DFT results

formula & method & energy barrier [eV] & reaction energy [eV] \\
\hline
expulsion of CF₂ from F(HO)(H₃C)Si–CF₃ & OrbMol (a learned potential, on PBE0 structures) & 1.264 & 0.508 \\
expulsion of COF₂ from H₂(H₃C)Si–OCF₃ & ωB97M-V (PySCF, def2-TZVPD, basis: jun-cc-pV(Q+d)Z) & 1.370 & -0.024 \\
the reaction of two HF with H3Si-OCF3 & OrbMol (a learned potential, on PBE0 structures) & 0.440 & -0.370 \\
expulsion of COF₂ from HF₂Si–OCF₃ & MP2 (Psi4) & 1.320 & -0.225 \\
CH3F exchanging with F2Si in an F-capped Si2O2 ring & r2SCAN-D4 (Psi4) & 1.703 & -1.886 \\
expulsion of CF₂ from F₂(HO)Si–CF₃ & OrbMol (a learned potential, on PBE0 structures) & 1.149 & 0.492 \\
reaction between F₃Si-OH and two molecules of HF & MP2 (PySCF) & 0.044 & -0.270 \\
reaction between H₂(H₃C)Si-OSiF₃ and two molecules of HF & OrbMol (a learned potential, on PBE0 structures) & 0.605 & -0.187 \\